DFT results

With LDA, we obtain for HfZr2Ni4Ge2Si2 (Immm) (remark: doubtful: it includes the strain energy of another functional's geometry) an E_form of -0.89 eV per atom.
With OFR2, we obtain for SnNi2AuIn2 (Cmmm) (remark: doubtful: it includes the strain energy of another functional's geometry) an E_form of -0.18 eV per atom.
Calculations on In5B2N5P2 (R3m) with SevenNet-l3i5 (machine-learned potential) (remark: doubtful: it includes the strain energy of another functional's geometry) yield an E_form of 0.41 eV per atom.
With WC, we obtain for Ti4N2O5 (I4cm) (remark: doubtful: it includes the strain energy of another functional's geometry) an E_form of -2.72 eV per atom.
With optPBE-vdW, we obtain for Fe14CoGa (Cmmm) (remark: doubtful: it includes the strain energy of another functional's geometry) an E_form of 0.00 eV per atom.
With SCAN+rVV10, we obtain for CaAu5 (P6/mmm) an E_form of -0.48 eV per atom.
Calculations on Sr2GaSiAs (P21/m) with WC (remark: doubtful: it includes the strain energy of another functional's geometry) yield an E_form of -0.62 eV per atom.
With r2SCAN, we obtain for Ti2HfIr2CoAl2 (P-4m2) an E_form of -0.69 eV per atom.
Calculations on InAu2Sb (P4/mmm) with r2SCAN-L yield an E_form of -0.11 eV per atom.
With MACE-MPA-0 (machine-learned potential), we obtain for MnCu4ZnGaSn (P4/mmm) an E_form of 0.00 eV per atom.
With PBEsol, we obtain for CrCu4Rh2Pd (P-4m2) an E_form of 0.05 eV per atom.
Calculations on Ga7As6Sb (R3m) with vdW-DF-cx (remark: doubtful: it includes the strain energy of another functional's geometry) yield an E_form of -0.28 eV per atom.
With MACE-MPA-0 (machine-learned potential), we obtain for Co7Ag (Fmm2) an E_form of 0.21 eV per atom.
With PET-MAD-S 1.6 (machine-learned potential), we obtain for SrZn5Te6 (C2/m) an E_form of -0.52 eV per atom.
With SCAN, we obtain for CaMnO2 (P4/mmm) (remark: not the ground state; doubtful: it includes the strain energy of another functional's geometry) an E_form of -2.57 eV per atom.
With PBEsol, we obtain for Co2PtNi2Al5 (I4mm) an E_form of -0.69 eV per atom.
Calculations on Ni5Au (P4/mmm) with revTPSS (remark: doubtful: it includes the strain energy of another functional's geometry) yield an E_form of 0.10 eV per atom.
With r2SCAN, we obtain for Mg2OS (I-42d) an E_form of -2.20 eV per atom.
With r2SCAN, we obtain for ZnMg3S4 (P-43m) an E_form of -1.36 eV per atom.
Calculations on RhRu7 (Fm-3m) with PBEsol yield an E_form of 0.09 eV per atom.
With mBEEF, we obtain for SbSiSe (P4/nmm) (remark: doubtful: it includes the strain energy of another functional's geometry) an E_form of 0.35 eV per atom.
With LAK, we obtain for Al2B2P3Sb (R3m) (remark: doubtful: it includes the strain energy of another functional's geometry) an E_form of -0.23 eV per atom.
With HSE06, we obtain for CS2 (carbon disulfide) (Pa-3) (remark: doubtful: it includes the strain energy of another functional's geometry) an E_form of 1.90 eV per atom.
With optB88-vdW, we obtain for TiPt2Se5Te (Cm) (remark: doubtful: it includes the strain energy of another functional's geometry) an E_form of -0.53 eV per atom.